First-principles data

CaCo₂As₂, (101) slab, approximately 7 Å thick, indexed in the ordered unit cell, with P on the outermost As sites | PBEsol | vacuum work function 4.51 eV
tetragonal Cu₂Sb (dicopper antimonide) [P4/nmm, #129], neutral copper vacancy (VCu) (12-fold site), 24-atom host supercell, Sb-rich regime | MACE-MPA-0 (machine-learned potential) | ΔEf 0.36 eV
monoclinic ZrSn₂S₆ [C2/m, #12], isolated sheet, thickness of 2 layers | rev-vdW-DF2 | electron affinity (EA) 5.91 eV
monoclinic GeTe (germanium telluride) [Cm, #8], indium-on-germanium substitution (InGe), -1.5% biaxial strain in the (112̄0) plane, 1/16 doping | PBEsol | calculated E_LUMO − E_HOMO 0.000 eV
trigonal InGaAlAs₃ [P3m1, #156] | PBE0 | calculated largest Eg near the Fermi energy 1.700 eV | calculated E_LUMO − E_HOMO 1.700 eV
(010) monoclinic Ge₂Sb₂Se₅ surface [Cm, #8], thickness t = 11.2 Å | LDA | electron affinity (EA) 4.25 eV
rhombohedral Na₂TaNbS₆ [R3, #146] | PBEsol | V/N 22.1 Å³ per atom
TiGe2O6 [C2/c] | r2SCAN | calculated E_gap 3.76 eV
(100) orthorhombic CdMnTe₂ surface [Pmn2₁, #31], thickness t = 4.6 Å | PBE (remark: not the ground state) | net magnetic moment μ 1.25 Bohr magnetons per atom
(001) B1 yttrium arsenide surface, thickness t = 5.8 Å | PBE | average nearest-neighbor distance 2.872 Å | slab thickness d between the centres of the outermost atoms 3.092 Å | shortest interatomic contact 2.872 Å
(110) chalcopyrite-type zinc tin antimonide surface, thickness t = 4.4 Å | PBE | VBM depth below vacuum 4.73 eV
Cs3Sb2Br9 [P-3m1] | MACE-MPA-0 (machine-learned potential) | heat of formation -1.37 eV/atom
TiMo3CN3 [P3m1] | PBEsol | net magnetic moment μ 0.07 Bohr magnetons per atom
rhombohedral Cd₄SSeTe₂ [R3m, #160], neutral cadmium vacancy (VCd) (next to 1 S and 3 Se), vs. pure elements, 32 atoms/cell | PBEsol | ΔEf 2.91 eV
TaMoO4 [P-6m2], Sb substituting for Mo, 1 in 4 | rev-vdW-DF2 (remark: doubtful) | energy of substitution 5.46 eV
trigonal TaMoN₂ [P3̄m1, #164], neutral nitrogen vacancy (VN), 36-atom host supercell | PBE | avg. 1NN radial relaxation around the defect (+ outward, − inward) 0.012 Å | largest host-atom relaxation distance 0.024 Å